DFT results

Cs2MgGe (Cmcm); SOGGA; lowest ω_opt(Γ) (< 0 if imaginary): 35.76 cm^-1
ZrWMo2S8 (P-6m2); GFN1-xTB (tight binding) (remark: doubtful: it relaxed to a cell whose proportions differ from the given one's by over 8%); lowest ω_opt(Γ) (< 0 if imaginary): 15.49 cm^-1